Simulation summary

At the GGA-PBEsol level, hexagonal close-packed Lu shows a bulk modulus of 50 GPa. As measured, Lu (P63/mmc) has a bulk modulus of 47.6 GPa (hcp, 300 K).

At the GW (G0W0@PBE) level, 2H-GeSi (-2.4% biaxial strain in the (0001) plane) shows a theoretical smallest direct gap of 1.544 eV.

At the LDA level, zinc-blende BeSe (at 4 GPa) shows a shear modulus (Hill average) of 59.21 GPa, a Young's modulus (Hill average) of 148.1 GPa, an elastic constant C11 of 154.2 GPa, an elastic constant C12 of 71.37 GPa and an elastic constant C44 of 75.28 GPa.

At the GLLB-SC level, rutile SnO2 in P42/mnm shows a mean electron mass of 0.25 m_e. Measurements on it find an electron mass of 0.3 m_e (density-of-states).

At the GGA-PBEsol level, Pt3Cu in P-6m2 shows a volume of 14.3 Å³/atom.

According to GGA-PBEsol, SeZn (+1.6% biaxial strain in the (001) plane) has a density of 5.285 g/cm³, a mean distance to the nearest neighbour of 2.452 Å, a shortest distance from Se to its first shell of neighbours of 2.452 Å, a longest distance from Se to its first shell of neighbours of 2.452 Å and a strain normal to the (001) plane of -1.937 %. When unstrained SeZn (F-43m) is measured, the density is 5.26 g/cm³ (300 K).

At the EAM (force field) level, hexagonal close-packed Ag shows a lowest optical phonon at the zone centre (negative if imaginary) of 78.33 cm⁻¹.

According to GGA-PBEsol, B2NP in P3m1 (+5.4% shear strain between [11-20] and [1-100]) has a bulk modulus of 212 GPa.